Simulation summary

Formula & Symmetry & Case & Theory & Result \\
\hline
Al2CaSi2 & P-3m1 & positive charge carriers (holes) & HSE06 + SOC & Seebeck coefficient at 900 K and a carrier concentration of 1e+18 cm⁻³ -51 μV K⁻¹; Seebeck coefficient at 900 K and a carrier concentration of 1e+19 cm⁻³ -48 μV K⁻¹; Seebeck coefficient at 900 K and a carrier concentration of 1e+20 cm⁻³ -14 μV K⁻¹; Seebeck coefficient at 900 K and a carrier concentration of 1e+21 cm⁻³ 73 μV K⁻¹ \\
SnCuYS3 & P21/m & electrons as charge carriers & r2SCAN + SOC & Seebeck coefficient at room temperature and a carrier concentration of 1e+18 cm⁻³ -526 μV K⁻¹; Seebeck coefficient at room temperature and a carrier concentration of 1e+19 cm⁻³ -331 μV K⁻¹; Seebeck coefficient at room temperature and a carrier concentration of 1e+20 cm⁻³ -160 μV K⁻¹; Seebeck coefficient at room temperature and a carrier concentration of 1e+21 cm⁻³ -45 μV K⁻¹ \\
BaSnV2O8 & P-3 & - & DFT (r2SCAN) & strongest IR peak position 809 cm-1; intensity of the strongest IR band 6213 km/mol; total infrared intensity 10321 km/mol; wavenumber of the highest-lying longitudinal polar phonon 980 cm-1 \\
V5MnO12 & C2 & - & r2SCAN+U and HSE06 & stiffness matrix element C46 -5.0 GPa \\